{"formula": "gaseous Mn(NH2)(CO)3⁻", "case": "doublet, anion of: amidotricarbonylmanganese", "xc": "ωB97X-D3(BJ)", "∠(C–Mn–N)_max [°]": 140}